Formula & Case & Method & Remark & Result \\
\hline
amorphous mixed oxide of indium, gallium and zinc in the atomic proportions 2:1:3 & In atom (bonded to 4 O and 1 H; to 5 O without the defect; 2.07 Å from the defect) at interstitial H (charge -1; as H on metal; nearest metals Ga at 1.6 Å, In at 2.1 Å, In at 2.9 Å, Zn at 3.4 Å and Ga at 3.7 Å) & LAK on r2SCAN geometries & such values missed their lab check, which had only other elements; a learned potential made the glass; usually not the lowest form at this charge; includes a lasting rearrangement of the glass; the sign means little, as η is near 1 & ¹¹⁵In quadrupolar coupling constant C_Q 165 MHz \\
a-InGaO (In:Ga = 3:1) & In atom (bonded to 5 O; 2.83 Å from the defect) at an O vacancy holding one H (charge +1; as H on metal; the missing O was bonded to 3 In; nearest metals In at 2.2 Å, In at 2.5 Å, In at 2.6 Å, In at 2.8 Å and Ga at 3.0 Å) & r2SCAN & such values missed their lab check, which had only other elements; a learned potential made the glass & ¹¹⁵In quadrupolar coupling constant C_Q 203 MHz; EFG tensor asymmetry 0.84 \\
a-InGaO (In:Ga = 2:1) & In atom (bonded to 5 O; 3.58 Å from the defect) at an O vacancy holding two H (charge +2; as one H on metal and a hydroxyl; the missing O was bonded to 4 In; nearest metals In at 2.1 Å, In at 2.2 Å, In at 2.5 Å, In at 2.6 Å and Ga at 3.6 Å) & r2SCAN & such values missed their lab check, which had only other elements; a learned potential made the glass & ¹¹⁵In quadrupolar coupling constant C_Q 183 MHz; EFG tensor asymmetry 0.78 \\
amorphous In-Zn oxide (In:Zn = 5:1) & In atom (bonded to 6 O at 2.07 to 2.51 Å), defect-free, quenched sample 6 & HSE06 on r2SCAN geometries & such values missed their lab check, which had only other elements; a learned potential made the glass & ¹¹⁵In quadrupolar coupling constant C_Q -246 MHz \\
amorphous mixed oxide of indium, gallium and zinc in the atomic proportions 4:1:1 & In atom (bonded to 6 O; 3.11 Å from the defect) at interstitial H (charge -1; as H on metal; nearest metals In at 1.8 Å, In at 2.1 Å, Zn at 3.0 Å, In at 3.1 Å and In at 3.4 Å) & LAK on r2SCAN geometries & such values missed their lab check, which had only other elements; a learned potential made the glass; usually not the lowest form at this charge & ¹¹⁵In quadrupolar coupling constant C_Q 195 MHz \\
a-InZnO (In:Zn = 2:1) & In atom (neighbours O at 2.13, 2.16, 2.18, 2.21 and 2.61 Å; H at 1.81 Å; nearest metal In at 3.24 Å; 1.81 Å from the defect) at interstitial H (charge -1; as H on metal; nearest metals In at 1.8 Å, In at 1.9 Å, In at 3.0 Å, In at 3.4 Å and Zn at 3.7 Å) & HSE06 on r2SCAN geometries & such values missed their lab check, which had only other elements; a learned potential made the glass; usually not the lowest form at this charge; includes a lasting rearrangement of the glass & ¹¹⁵In quadrupolar coupling constant C_Q 218 MHz; EFG tensor asymmetry 0.84 \\
a-InGaZnO$_{4}$ obtained at a quenching rate of 3 K ps⁻¹ & In atom (bonded to 6 O; to 5 O without the defect; 2.72 Å from the defect) at interstitial H (charge -1; as a hydroxyl; nearest metals Zn at 2.5 Å, In at 2.6 Å, In at 2.7 Å, In at 2.7 Å and In at 2.7 Å) & HSE06 on r2SCAN geometries & such values missed their lab check, which had only other elements; a learned potential made the glass; metals trap two of the electrons, and in HSE06 such forms are almost never as stable as charge +1; includes a lasting rearrangement of the glass & ¹¹⁵In quadrupolar coupling constant C_Q 190 MHz \\
amorphous In-Ga-Zn oxide (In:Ga:Zn = 1:2:1) & In atom (bonded to 6 O; 2.63 Å from the defect) at an O vacancy with one H 3.5 Å away (charge -1; as H on metal; the missing O was bonded to 1 In and 2 Ga; the metals nearest to the vacant site are In at 1.5 Å, Ga at 1.7 Å, In at 2.6 Å, Ga at 2.9 Å and Ga at 3.2 Å) & LAK on r2SCAN geometries & such values missed their lab check, which had only other elements; a learned potential made the glass; metals trap two of the electrons, and in HSE06 such forms are almost never as stable as charge +1; the sign means little, as η is near 1 & ¹¹⁵In quadrupolar coupling constant C_Q 240 MHz \\
amorphous mixed oxide of indium, gallium and zinc in the atomic proportions 5:1:6 & In atom (with a share of the trapped electrons; neighbours O at 2.14, 2.21 and 2.25 Å; nearest metal Zn at 2.72 Å; 1.44 Å from the defect) at an O vacancy with one H 2.1 Å away (charge -1; as H on metal; the missing O was bonded to 2 In and 2 Zn; the metals nearest to the vacant site are In at 1.4 Å, Zn at 2.2 Å, Zn at 2.6 Å, Zn at 2.7 Å and In at 2.7 Å) & r2SCAN & such values missed their lab check, which had only other elements; a learned potential made the glass; the structure isn't a minimum in HSE06; it may ionize in a larger cell; metals trap two of the electrons, and in HSE06 such forms are almost never as stable as charge +1; the sign means little, as η is near 1 & ¹¹⁵In quadrupolar coupling constant C_Q 190 MHz; EFG tensor asymmetry 0.84 \\
amorphous In2O3 & In atom (bonded to 6 O; 2.37 Å from the defect) at an O vacancy holding one H (charge +1; as H on metal; the missing O was bonded to 4 In; nearest metals In at 2.3 Å, In at 2.4 Å, In at 2.5 Å, In at 2.5 Å and In at 3.0 Å) & LAK on r2SCAN geometries & such values missed their lab check, which had only other elements; a learned potential made the glass; the sign means little, as η is near 1 & ¹¹⁵In quadrupolar coupling constant C_Q 97 MHz \\
amorphous mixed oxide of indium, gallium and zinc in the atomic proportions 3:2:1 & In atom (bonded to 6 O at 2.02 to 2.60 Å), sample 8, generated by quenching, no defect introduced & r2SCAN & such values missed their lab check, which had only other elements; a learned potential made the glass & ¹¹⁵In quadrupolar coupling constant C_Q 314 MHz; EFG tensor asymmetry 0.78 \\
amorphous In-Ga oxide (In:Ga = 1:2) & In atom (bonded to 5 O; 3.96 Å from the defect) at interstitial H (charge -1; as a hydroxyl; nearest metals Ga at 2.5 Å, In at 2.7 Å, Ga at 3.1 Å, In at 3.2 Å and Ga at 3.2 Å) & HSE06 on r2SCAN geometries & such values missed their lab check, which had only other elements; a learned potential made the glass; the structure isn't a minimum in HSE06; metals trap two of the electrons, and in HSE06 such forms are almost never as stable as charge +1; includes a lasting rearrangement of the glass & ¹¹⁵In quadrupolar coupling constant C_Q 207 MHz \\
amorphous mixed oxide of indium, gallium and zinc in the atomic proportions 2:1:1 & In atom (bonded to 5 O; 3.98 Å from the defect) at an O vacancy holding one H (charge -1; as H on metal; the missing O was bonded to 1 In, 2 Ga and 1 Zn; nearest metals Ga at 1.6 Å, Ga at 1.6 Å, Zn at 2.1 Å, In at 2.1 Å and In at 3.7 Å) & LAK on r2SCAN geometries & such values missed their lab check, which had only other elements; a learned potential made the glass; it may ionize in a larger cell; metals trap two of the electrons, and in HSE06 such forms are almost never as stable as charge +1 & ¹¹⁵In quadrupolar coupling constant C_Q 220 MHz \\
amorphous In-Ga-Zn oxide (In:Ga:Zn = 5:1:3) & In atom (bonded to 5 O and 1 H; to 6 O without the defect; 2.24 Å from the defect) at an O vacancy holding one H (charge +1; as H on metal; the missing O was bonded to 3 In and 1 Zn; nearest metals Zn at 1.9 Å, In at 2.1 Å, In at 2.2 Å, In at 2.8 Å and Zn at 3.0 Å) & HSE06 on r2SCAN geometries & such values missed their lab check, which had only other elements; a learned potential made the glass & ¹¹⁵In quadrupolar coupling constant C_Q 167 MHz \\
amorphous mixed oxide of indium, gallium and zinc in the atomic proportions 2:1:2 & In atom (bonded to 6 O; to 5 O without the defect; 2.70 Å from the defect) at interstitial H (charge -1; as a hydroxyl; nearest metals Zn at 2.6 Å, Zn at 2.7 Å, In at 2.7 Å, Ga at 3.0 Å and Zn at 3.2 Å) & HSE06 on r2SCAN geometries & such values missed their lab check, which had only other elements; a learned potential made the glass; it may ionize in a larger cell; metals trap two of the electrons, and in HSE06 such forms are almost never as stable as charge +1; includes a lasting rearrangement of the glass & ¹¹⁵In quadrupolar coupling constant C_Q -248 MHz \\
amorphous mixed oxide of indium, gallium and zinc in the atomic proportions 3:1:1 & In atom (bonded to 6 O; 3.90 Å from the defect) at interstitial H (charge -1; as a hydroxyl; nearest metals Ga at 2.4 Å, Zn at 2.5 Å, In at 2.6 Å, In at 2.8 Å and In at 2.9 Å) & r2SCAN & such values missed their lab check, which had only other elements; a learned potential made the glass; it may ionize in a larger cell; metals trap two of the electrons, and in HSE06 such forms are almost never as stable as charge +1; includes a lasting rearrangement of the glass & ¹¹⁵In quadrupolar coupling constant C_Q 136 MHz; EFG tensor asymmetry 0.33 \\
amorphous mixed oxide of indium, gallium and zinc in the atomic proportions 10:1:1 & In atom (bonded to 5 O; 3.47 Å from the defect) at an O vacancy (charge 0; the missing O was bonded to 2 Ga and 1 Zn; nearest metals Ga at 1.5 Å, Ga at 1.7 Å, Zn at 2.1 Å, Ga at 3.2 Å and In at 3.5 Å) & LAK on r2SCAN geometries & such values missed their lab check, which had only other elements; a learned potential made the glass; it may ionize in a larger cell & ¹¹⁵In quadrupolar coupling constant C_Q -243 MHz \\
a-InGaO (In:Ga = 1:1) & In atom (bonded to 6 O at 2.08 to 2.38 Å), sample 8, generated by quenching, no defect introduced & HSE06 on r2SCAN geometries & such values missed their lab check, which had only other elements; a learned potential made the glass & ¹¹⁵In quadrupolar coupling constant C_Q 297 MHz \\
amorphous mixed oxide of indium, gallium and zinc in the atomic proportions 2:3:1 & In atom (bonded to 5 O; to 6 O without the defect; 2.36 Å from the defect) at an O vacancy (charge +2; the missing O was bonded to 4 In; nearest metals In at 2.0 Å, In at 2.3 Å, In at 2.3 Å, In at 2.4 Å and Ga at 3.8 Å) & LAK on r2SCAN geometries & such values missed their lab check, which had only other elements; a learned potential made the glass; includes a lasting rearrangement of the glass & ¹¹⁵In quadrupolar coupling constant C_Q -187 MHz \\
amorphous In-Zn oxide (In:Zn = 1:2) & In atom (bonded to 5 O; 2.51 Å from the defect) at interstitial H (charge -1; as a hydroxyl; nearest metals Zn at 2.4 Å, Zn at 2.4 Å, Zn at 2.4 Å, Zn at 2.4 Å and In at 2.5 Å) & HSE06 on r2SCAN geometries & such values missed their lab check, which had only other elements; a learned potential made the glass; it may ionize in a larger cell; metals trap two of the electrons, and in HSE06 such forms are almost never as stable as charge +1 & ¹¹⁵In quadrupolar coupling constant C_Q 326 MHz \\
amorphous mixed oxide of indium, gallium and zinc in the atomic proportions 4:2:3 & In atom (bonded to 5 O and 1 H; to 5 O without the defect; 2.18 Å from the defect) at an O vacancy holding one H (charge -1; as H on metal; the missing O was bonded to 2 In and 1 Ga; nearest metals In at 1.8 Å, In at 1.8 Å, Ga at 2.1 Å, In at 3.1 Å and Ga at 3.2 Å) & LAK on r2SCAN geometries & such values missed their lab check, which had only other elements; a learned potential made the glass; it may ionize in a larger cell; metals trap two of the electrons, and in HSE06 such forms are almost never as stable as charge +1 & ¹¹⁵In quadrupolar coupling constant C_Q 163 MHz \\